1. hydroxylated β-Ga2O3(010), with 5.8 terminal OH and 5.8 bridging OH per nm², surface Ga atom (bonded to 4 O, and to O of the adsorbate; 1.9 Å below the adsorbate-free surface's top heavy atom) beside the adsorbed product of the step OH* + MeOH → OMe* + H2O, coverage 0.73 per nm²: r²SCAN on r²SCAN+rVV10 geometries (remark: the product may have lower forms) Ga Bader charge (ground state) 1.95 e, Bader atomic charge q(Ga) in the core-hole final state, hole charge counted 2.34 e